Calculated properties

| Compound | Symmetry | Method | DD-r2SCANH minimum direct gap minus fundamental gap [eV] |
|---|---|---|---|
| tetragonal AuNaO | I4/mmm, No. 139 | DD-r²SCANH with spin-orbit coupling | 0.49 |
| magnesite (MgCO3) | R-3c | DD-r²SCANH | 0.44 |
| rhombohedral C4CuK3 | R-3m, No. 166 | DD-r²SCANH with spin-orbit coupling | 0.12 |
| orthorhombic F2H2Na2O10S3 | P21212, No. 18 | DD-r²SCANH | 0.00 |
| tetragonal BrOY | P4/nmm, No. 129 | DD-r²SCANH with spin-orbit coupling | 0.00 |
| anti-Ruddlesden-Popper Ba4Sb2O | I4/mmm | DD-r²SCANH with spin-orbit coupling | 0.00 |
| tetragonal Li2MgO4Zr | I-4m2, No. 119 | DD-r²SCANH with spin-orbit coupling | 0.23 |
| monoclinic LiLu3O5 | C2, No. 5 | DD-r²SCANH with spin-orbit coupling | 0.00 |
| monoclinic BLu3O6 | C2/m, No. 12 | DD-r²SCANH with spin-orbit coupling | 0.09 |
| BaLu2S4 | Cmcm | DD-r²SCANH with spin-orbit coupling | 0.32 |
| tetragonal ClO4Rb | I41/amd, No. 141 | DD-r²SCANH with spin-orbit coupling | 0.00 |
| orthorhombic K2NiPt2S4 | Fmmm, No. 69 | DD-r²SCANH with spin-orbit coupling | 0.02 |